Simulation summary

Q: What does r2SCAN+rVV10 give for neutral Mg(Pd) (next to 6 Au, 2 Mg and 4 Pd) in Au5Mg2Pd5 in C2/m (simulation box of 36 atoms)?
A: The electronic DOS in a window of about ±0.4 eV centered on the Fermi energy is 0.319 states/eV per atom.

Q: What does DFT-PBEsol give for Hf substituting for Ti (12-fold site) in Ti6Ga2P in P-62m (1 in 18)?
A: The electronic DOS in a window of about ±0.4 eV centered on the Fermi energy is 0.965 states/eV per atom.

Task: estimate the r2SCAN+SOC result for Re(Al) in NiAs-type aluminium phosphide (1 in every 24 substituted).
Answer: electronic DOS in a window of about ±0.4 eV centered on the Fermi energy 0.202 states/eV per atom

Task: estimate the DFT-PBEsol result for a neutral Hf-on-Ga antisite in Hf4GaSnN2 in P-6m2 (32-atom cell).
Answer: electronic DOS in a window of about ±0.4 eV centered on the Fermi energy 0.409 states/eV per atom

Q: What does MACE-MPA-0 (machine-learned potential) give for Bi(In) in InPd3 in Pm-3m (1 in every 8 substituted)?
A: The substitution energy E_sub is 0.30 eV.

Task: estimate the r2SCAN+D4 result for neutral H(i) in Cd2S7Zn5 in R3m (42-atom cell, chemical potentials of the pure elements) (remark: doubtful: it includes the strain energy of another functional's geometry).
Answer: E_f 2.38 eV

Task: estimate the DFT-HSE06 result for Co5FeNi12 in Cmmm (remark: doubtful: it includes the strain energy of another functional's geometry).
Answer: E_f -0.12 eV atom⁻¹

Q: What does r2SCANh give for Sr2Sc2Ag2Te3Se3 in Amm2?
A: The median optical transition energy is 4.867 eV.